First-principles data

tetragonal Ti₄CrAl₃ (P4/mmm, #123) by r²SCAN → Ti 3d partial density of states at the Fermi level per eV per Ti atom 0.93, Cr 3d partial density of states at the Fermi level per eV per Cr atom 0.43, Al 3p partial density of states at the Fermi level per eV per Al atom 0.13
trigonal Ta₂NbSe₂S₄ (P3m1, #156) by r²SCAN+rVV10 → Ta 5d partial density of states at the Fermi level per eV per Ta atom 1.17, Nb 4d partial density of states at the Fermi level per eV per Nb atom 0.40, Se 4p partial density of states at the Fermi level per eV per Se atom 0.081, S 3p partial density of states at the Fermi level per eV per S atom 0.15
trigonal CaLaAu₂Zn₂ (P-3m1, #164) by r²SCAN → Ca 3d partial density of states at the Fermi level per eV per Ca atom 0.48, La 5d partial density of states at the Fermi level per eV per La atom 1.13, La 4f partial density of states at the Fermi level per eV per La atom 0.14, Au 5d partial density of states at the Fermi level per eV per Au atom 0.050, Zn 3d partial density of states at the Fermi level per eV per Zn atom 0.006
orthorhombic TaNb₁₂Sn₃ (Pmmm, #47) by r²SCAN → Ta 5d partial density of states at the Fermi level per eV per Ta atom 0.56, Nb 4d partial density of states at the Fermi level per eV per Nb atom 1.13, Sn 5s partial density of states at the Fermi level per eV per Sn atom 0.026, Sn 5p partial density of states at the Fermi level per eV per Sn atom 0.18
tetragonal Nb₂Cu₂GeSi (P4mm, #99) by r²SCAN → Nb 4d partial density of states at the Fermi level per eV per Nb atom 0.39, Cu 3d partial density of states at the Fermi level per eV per Cu atom 0.030, Ge 4s partial density of states at the Fermi level per eV per Ge atom 0.004, Ge 4p partial density of states at the Fermi level per eV per Ge atom 0.046, Si 3p partial density of states at the Fermi level per eV per Si atom 0.058
rhombohedral ordered Ta₀.₇₅Nb₀.₂₅Fe₂ (R3m, #160) by r²SCAN → Ta 5d partial density of states at the Fermi level per eV per Ta atom 1.44, Nb 4d partial density of states at the Fermi level per eV per Nb atom 1.79, Fe 3d partial density of states at the Fermi level per eV per Fe atom 0.61
CaAg12 (I4/mmm) by r²SCAN → Ca 3d partial density of states at the Fermi level per eV per Ca atom 0.39, Ag 4d partial density of states at the Fermi level per eV per Ag atom 0.040
orthorhombic Cu₈AlSi₂ (Immm, #71) by r²SCAN → Cu 3d partial density of states at the Fermi level per eV per Cu atom 0.094, Al 3p partial density of states at the Fermi level per eV per Al atom 0.36, Si 3p partial density of states at the Fermi level per eV per Si atom 0.40